Computed values

When the (110) surface plane of tetrataenite (FeNi) (7.0 Å thin film) is calculated with GGA-PBEsol, the magnetization M is 1.7 μB per atom. We ran r²SCAN on a (100)-oriented Ni4ZnAl surface (C2/m) (11.5 Å thin film) and found that its WF is 4.4 eV. We ran LDA on a (11-20)-oriented HgGa4Sb4Te surface (R3m) (4.4 Å thin film) (remark: doubtful: it includes the strain energy of another functional's geometry) and found that its E_surf is 0.4 J/m2. When the (001) surface of KGeTe3 (P-1) (19.6 Å film) is calculated with GGA-PBEsol, the E_vac − E_CBM is 3.4 eV. We ran GGA-PBEsol on Sr2CaIr (Pnma) and found that its volume is 32 Å^3/atom. When a (110)-oriented Ir3PtAl4 surface (P4/mmm) (8.2 Å thin film) is calculated with HISS (remark: doubtful: it includes the strain energy of another functional's geometry), the E_surf is 2.4 J/m2. We ran rVV10 on Bi substituting for Te (site 5 of 5) in Ge2Sb4Se3Te5 (Cm) (1 in 15) and found that its calculated largest energy gap near the Fermi level is 0.257 eV and its calculated energy gap between occupied and unoccupied states is 0.000 eV. When a two-dimensional crystal of MoReS3Se (P2/m) (3L) is calculated with r²SCAN+D3(BJ), the density of states N(E) averaged over approximately E_F ± 0.2 eV is 0.486 states/eV per atom. When Ti5PdSb2 (I4/mcm) is calculated with HSE, the calculated bandgap is 0.0 eV. We ran WC on Li4Sr2AsPH2 (Amm2) and found that its Θ_D (elastic) is 409.2 K. We ran r²SCAN on Pb at the Ni position in γ′-trinickel aluminide (Pm-3m) (1 out of 24) (remark: doubtful) and found that its energy of substitution is 2.3 eV. When PdNi5 (P-3m1) is calculated with HSE (remark: doubtful: it includes the strain energy of another functional's geometry), the E_form is -0.1 eV/atom. We ran BEEF-vdW on TiPdGe (P31m) and found that its density of states N(E) averaged over approximately E_F ± 0.4 eV is 0.663 states/eV per atom. We ran GGA-PBEsol on a neutral Mn antisite on the Ru site in TaMnRuGa (F-43m) (calculated in a cell of 32 atoms) and found that its density of states N(E) averaged over approximately E_F ± 0.4 eV is 0.824 states/eV per atom, its spin polarization near the Fermi level is -58.77 %, its net spin magnetic moment per cell is 8.239 Bohr magnetons and its largest local magnetic moment (spin contribution) is 1.819 Bohr magnetons. We ran r²SCAN on a neutral Si antisite on the Mo site (site 2 of 4) in W2Mo4C5Si (P3m1) (48-site supercell, all Δμ = 0 relative to the elemental phases) and found that its E_form is 3.9 eV. When the neutral Se vacancy (next to 2 Mn) in CsGdMnSe3 (Cmcm) (calculated in a cell of 36 atoms) is calculated with r²SCAN (remark: not the ground state; doubtful), the net spin magnetic moment per cell is 70.5 Bohr magnetons and the largest local magnetic moment (spin contribution) is 6.797 Bohr magnetons.